bare (110)-oriented molybdenum surface, Cl atom (in Cl3Mo; bonded to Mo, and to 3 Mo of the surface) of the adsorbed product of the step MoCl4* → MoCl3* + Cl* (earlier: MoCl5 dissociates at its bond to Cl), adsorbed at a surface density of 0.89 × 10¹⁴ per cm² / r2SCAN on r2SCAN+rVV10 geometries (remark: the product may have lower forms) / net Bader charge of the chlorine atom in the ground state: -0.65 e / Q_Bader of Cl (final state, incl. core-hole charge): -0.12 e / Bader electron gain ΔN of the adsorbate in response to core ionization (overestimates the transferred charge): 0.65